First-principles data

| compound | space group | theory | calculated band gap [eV] | experimental value |
|---|---|---|---|---|
| rhombohedral LuTlS2 | No. 166 | HSE03 | 1.61 | - |
| 1T-ZrS2 | - | GW (G0W0 from HSE06) | 1.94 | band gap 1.68 eV (n-type) |
| cubic LiYPdGe | No. 216 | WC | 0.48 | - |
| orthorhombic Zr2VB4 | No. 71 | HSEsol | 0.00 | - |